Computed values

Co3Si [Pmmn], (100) facet, 5.9 Å film; LDA; calculated energy gap 0.00 eV [observed: bulk Co3Si (phase not stated): band gap 0 eV (metallic, no gap)]
Ca2PdAu [Fm-3m], (110) facet, 7.5 Å film; PBEsol; calculated energy gap 0.00 eV
Np2NSb [R-3m], (11-20) facet, 6.7 Å film; PBEsol+SOC; calculated energy gap 0.00 eV
Cu4Ge [P4/nbm]; HSE06; calculated energy gap 0.00 eV
Li2SrGeS4 [I-42m], (100) facet, 16.3 Å film; HSE06; calculated energy gap 3.34 eV [observed: bulk Li2SrGeS4 (tetragonal, I-42m): band gap 3.75 eV]
AgIn2AsTe2 [I-4m2]; M06-2X; calculated energy gap 2.96 eV
KNa2VO4, (100)-oriented slab, about 14 Å thick (on the ordered crystal's own axes), with Se for the outermost O; vdW-DF3-opt2; calculated energy gap 1.61 eV
CsNa5Bi2 [P3m1], (11-20) facet, 8.2 Å film; r²SCAN (remark: doubtful: so small a gap may close between the k-points); calculated energy gap 0.03 eV
Rb2CaZn2Se4 [C2/m], (010) surface, 6.2 Å film; HISS; calculated energy gap 1.60 eV
SrO2 (strontium dioxide) [Pnma]; DD-RSH-CAM; calculated energy gap 7.01 eV
HfNbPt14 [Cmmm]; PBEsol; calculated energy gap 0.00 eV
HgGeSb2 [I-42d], (110) facet, 9.0 Å film; GAM (remark: doubtful: the gap is so narrow that the bands may be crossed or inverted); calculated energy gap 0.10 eV